Task: estimate the optB86b-vdW result for Ni₆VTiSc₄ in C2/m (5 GPa).
Answer: mean density of states in a window of roughly ±0.4 eV centred on EF 0.869 states/eV per atom

Q: What does LDA give for Fe2BiSbO8 in Immm (+0.8% uniaxial strain along [100])?
A: The mean density of states in a window of roughly ±0.4 eV centred on EF is 0.426 states/eV per atom and the maximum local spin moment is 3.669 μB.